Calculated properties

At the HSE06 level, Mo32OS63 (space group P3m1) shows a theoretical band gap of 1.43 eV.